Computed values

crystal	space group	method	ΔHf [eV atom⁻¹]
Pb3 Se1 Te2	P-3m1, #164	PET-OMAD-S (machine-learned potential)	-0.42
SnGeSi2O8	Pmmm	LDA	-2.50